A N interstitial in CaSiN₂ (Pbca) was studied in r2SCAN with HSE06 band edges (remark: further charges may be stable), where its E(+3/+1) - E_VBM equals 0.54 eV.